Simulation summary

methylated a-SiO2 slab modeling SiOCH, bearing 2.8 Si-CH3 groups and 1.4 OH groups per nm², bis(ethylcyclopentadienyl)ruthenium adsorbed on a full inhibitor layer of hexamethyldisilazane (bound by SiMe3(NHSiMe3) + H* → SiC3H9* + SiC3H11N; 0.7 per nm²), 1.45 nm² cell by optB88-vdW//r2SCAN+rVV10 (remark: not checked against measurements; one patch of a glass that a learned potential made; the slab may have a lower form) -> molecular adsorption energy, E(surface + molecule) − E(surface) − E(molecule) -0.97 eV